DFT results

r²SCAN molecular dynamics predicts that one impact of a neutral 25 eV Ar atom on partially Cl-exchanged H–Si(100)-(2×1), one H per dimer atom before 6.8 exchanges of H for Cl per nm² (incidence ⊥ surface, Cl 1.95 Å off the incident axis at height 1.9 Å, Si 1.23 Å off it at depth 2.5 Å, slab T = 0 K, depth from the top host atom (+ below, − above)) (remark: one trajectory, not a mean) has a ΔPE at 39.2 fs of 2.01 eV, a ΔPE at 45.9 fs of 1.70 eV, a ΔPE at 66.5 fs of 14.05 eV, a ΔPE at 118.3 fs of 17.06 eV, a ΔPE at 328.3 fs of 15.05 eV and a ΔPE at 487.3 fs of 11.47 eV. r²SCAN molecular dynamics predicts that the recoil ejection of Br from the surface of reconstructed clean monoclinic HfO2(001) in which each replaced O then gave way to 2 Br, at 0.9 per nm² (single trajectory, Br bonded to 3 Hf atoms of the slab and 0.69 Å lower than the highest atom, given 6.328 eV of kinetic energy along the outward normal, 1.06 nm² supercell, T = 0 K) has a ΔPE at 136.81 fs of 5.08 eV.